Computed values

With PBEsol, we obtain for Te incorporated on the P sublattice (Te<sub>P</sub>) in Ga<sub>2</sub>NP (#156) (1 in 9) (remark: doubtful) a density of states within about 0.4 eV of the Fermi level of 0.084 states/eV per atom.

Calculations on a (0001) slab of hcp Cd (#194) (15.9 Å film) with PBE (remark: doubtful) yield a density of states within about 0.2 eV of the Fermi level of 0.271 states/eV per atom.

Calculations on S incorporated on the N sublattice (S<sub>N</sub>) (4-fold site) in AlBN<sub>2</sub> (#6) (1 in 16) with PBEsol (remark: doubtful) yield a net spin moment of the cell of 0.347 μB and a largest spin moment on one atom of 0.010 μB.

With PET-OMat-S (machine-learned potential), we obtain for the neutral As vacancy (V<sub>As</sub>) (next to 2 Al and 2 In) in InGaAlAs<sub>3</sub> (#8) (36-atom cell, from the pure elements) a formation energy of 2.52 eV.

Calculations on beta-Sn with LDA yield a density of states within about 0.4 eV of the Fermi level of 0.456 states/eV per atom.

With SevenNet-0+D3(BJ) (machine-learned potential), we obtain for a sheet of BiSb3S3Te3 (Cm) (2 layers) a cleavage energy of 0.43 J/m².

Calculations on a film with its surfaces parallel to the (100) planes of Li<sub>2</sub>VAlO<sub>4</sub> (about 10 Å thick (on the ordered crystal's own axes)) with r2SCAN yield a largest spin moment on one atom of 1.452 μB.

With PBEsol, we obtain for TiCu (#123) a density of states within about 0.2 eV of the Fermi level of 1.047 states/eV per atom and a mean Fermi velocity of 4.237 10⁵ m/s.

Calculations on CrGe<sub>2</sub>Se<sub>3</sub> (#71) with LDA yield a magnetic moment of 0.67 μB per atom.

With PBE+D3(BJ), we obtain for the neutral Se vacancy (V<sub>Se</sub>) (site 3 of 3) in W<sub>2</sub>SSe<sub>3</sub> (#156) (24-atom cell, from the pure elements) a formation energy of 3.02 eV.

Calculations on a (100) slab of Cs<sub>3</sub>BrI<sub>2</sub> (#65) (12.6 Å film) with PBE+D3(BJ) (remark: doubtful: it includes the strain energy of another functional's geometry) yield a surface energy of 0.20 J/m².

Calculations on PbCdTe<sub>2</sub> (#160) with vdW-DF-cx yield a hole mass (harmonic mean over directions) of 0.386 m_e.